Computed values

CsCdP3O9 (Pnma), Li_Cd; r2SCAN with HSE06 band edges (remark: further charges may be stable); unpaired electrons (charge 0): 1; unpaired electrons (charge -1): 0.00